We ran r2SCAN meta-GGA on a substitutional B dopant complexed with a F interstitial defect (B$_{Si}$–F$_{i}$) in elemental silicon (charge 0, C1 but nearly Cs symmetry, local vibrational mode: the 4th highest of 4, shared by the defect's B and F) and found that its harmonic vibrational wavenumber is 588 1/cm, its harmonic local-mode frequency with boron-10 substituted for the defect's boron-11 atom is 591 1/cm and its harmonic LVM frequency ω with one ³⁰Si instead of ²⁸Si at a distance of 1.74 Å from the defect F atom is 586 1/cm.

We ran PBEsol at r2SCAN's lattice on Mg on the Si site complexed with Mg on the Si site (MgSi–MgSi) in β-trisilicon tetranitride (space group P6$_{3}$/m) (charge -2, C1 symmetry, local vibrational mode: the highest of 2 found about its light atoms, mostly of atoms other than the defect's Mg) (remark: the defect has a further local mode, which wasn't calculated; further local modes may be missing) and found that its harmonic vibrational wavenumber is 1235 1/cm.

We ran ωB97X-D3(BJ) on gaseous HfS2 (name: hafnium disulfide) and found that its harmonic normal-mode frequency no. 1 of 3 counted from the lowest is 142 1/cm, its harmonic normal-mode frequency no. 2 of 3 counted from the lowest is 519 1/cm and its harmonic normal-mode frequency no. 3 of 3 counted from the lowest is 535 1/cm.

We ran rev-vdW-DF2 on the band of the N-C stretch of CH3 bonded to N (mixed with the N-C stretch of CH2 bonded to C and N; skeletal bend at Hf bonded to five N; the higher in wavenumber of 2 such; one mode per cell) at the reacting site after the step N-H* + Hf(NEtMe)4 → N-Hf(NEtMe)3* + HNEtMe on (101) surface of α-cristobalite SiO$_{2}$ with 4.9 NH$_{2}$ groups per nm² (in-plane cell area of 1.6 nm²) (remark: such values missed their lab check in r2SCAN+rVV10; one of several forms of this termination; the product may have lower forms) and found that its ω$_{harm}$ is 1104 1/cm.

When interstitial C in monoclinic HfO2 (space group P21/c) (charge +2, C1 symmetry, local vibrational mode: the highest of 3) is calculated with PBEsol at r2SCAN's lattice (remark: its lab check passed, but had no case like this), the harmonic vibrational wavenumber is 1251 1/cm.

We ran PBEsol at r2SCAN's lattice on a S antisite on the Zn site (SZn) in zinc-blende ZnS (space group F$\bar{4}$3m) (charge -1, C1 symmetry, local vibrational mode: the only one, mainly a stretch of S-S) (remark: may depend on the cell's size and k-points) and found that its harmonic vibrational wavenumber is 383 1/cm.

When La on the Al site complexed with a H interstitial defect (La$_{Al}$–H$_{i}$) in alpha-aluminum(III) oxide (space group R$\bar{3}$c) (charge +1, C1 symmetry, local vibrational mode: the highest of 2, mainly a stretch of O-H) is calculated with PBEsol at r2SCAN's lattice (remark: rough, as the stretch pulls hard on its neighbours), the harmonic vibrational wavenumber is 3061 1/cm.

We ran RPBE at r2SCAN's lattice on interstitial C in beta-Ga2O3 (space group C2/m) (charge +4, Cs symmetry, local vibrational mode: the 3rd highest of 4 found about its light atoms, mostly of atoms other than the defect's C) (remark: its lab check passed, but had no case like this; further local modes may be missing) and found that its harmonic vibrational wavenumber is 1013 1/cm.

When the band of the rock of NH2 bonded to Ga (mixed with the wag of NH2 bonded to Ga; the 3rd highest in wavenumber of 3 such; 2 modes per cell) on GaN(0001), with NH2 on three in four of the top Ga atoms and NH3 on the rest (1.0 nm² cell) is calculated with DFT (PBEsol) (remark: the slab has an unscreened polarization field), the harmonic vibrational frequency (intensity-weighted average) is 772 1/cm.

We ran r2SCAN+rVV10 on a gain peak (mostly the Ge-H stretch of GeH bonded to three Ge) in the infrared difference spectrum (after less before, reacting groups only, field normal to the surface, 20 cm-1 line width) of the step GeH3* → GeH* + H2(g) (at two bonded surface atoms (Ge-GeH3 and Ge-H)) on (110)-oriented germanium with hydrogen surface termination outside the reaction site (in-plane cell area of 1.4 nm²) (remark: the product may have lower forms) and found that its ω$_{harm}$ is 2068 1/cm.

When B on As's site in zinc-blende GaAs (space group F-43m) (charge 0, C3v symmetry, local vibrational mode: the highest of 2, 2-fold degenerate) is calculated with r2SCAN meta-GGA, the harmonic vibrational wavenumber is 613 1/cm, the harmonic vibrational frequency (64-site supercell, single k-point) is 619 1/cm and the harmonic local-mode frequency with boron-10 substituted for the defect's boron-11 atom is 640 1/cm.

We ran ωB97X-D3(BJ) on gaseous GeHCl2⁻ (singlet, anion of: dichlorogermyl radical) and found that its harmonic normal-mode frequency no. 1 of 6 counted from the lowest is 125 1/cm, its harmonic normal-mode frequency no. 2 of 6 counted from the lowest is 294 1/cm, its harmonic normal-mode frequency no. 3 of 6 counted from the lowest is 320 1/cm, its harmonic normal-mode frequency no. 4 of 6 counted from the lowest is 683 1/cm, its harmonic normal-mode frequency no. 5 of 6 counted from the lowest is 691 1/cm and its harmonic normal-mode frequency no. 6 of 6 counted from the lowest is 1840 1/cm.

We ran RPBE at r2SCAN's lattice on a N vacancy defect complexed with a H interstitial defect (v$_{N}$–H$_{i}$) in aluminium nitride (charge +2, C3v symmetry, local vibrational mode: the only one, 2-fold degenerate) (remark: the H fills the vacancy) and found that its harmonic vibrational wavenumber is 933 1/cm.

When B on the Mg site complexed with an O vacancy defect (BMg–VO) in magnesium monoxide (charge +3, Cs symmetry, local vibrational mode: the 3rd highest of 4, mostly of atoms other than the defect's B) is calculated with PBEsol at r2SCAN's lattice (remark: its lab check passed, but had no case like this), the harmonic vibrational wavenumber is 848 1/cm.

We ran r2SCAN meta-GGA on a C vacancy defect complexed with a H interstitial defect (v$_{C}$–H$_{i}$) in 4H-carborundum (4H polytype, charge 0, Cs symmetry, local vibrational mode: the 2nd highest of 2) (remark: may lie within the host's longitudinal optical band) and found that its harmonic vibrational wavenumber is 1002 1/cm and its harmonic vibrational frequency (96-site supercell, single k-point) is 1045 1/cm.

When the band of the symmetric Ti-O stretch of O bonded to three Ti (mixed with the motion of the slab's own bonds; the 3rd highest in wavenumber of 3 such; 2 modes per cell) on TiN(111), with a full layer of O in the places of the next N (in-plane cell area of 0.9 nm²) is calculated with rev-vdW-DF2 (remark: such values missed their lab check in r2SCAN+rVV10; an idealized termination; less sure, as it couples to atoms that were held), the harmonic vibrational frequency (intensity-weighted average) is 303 1/cm.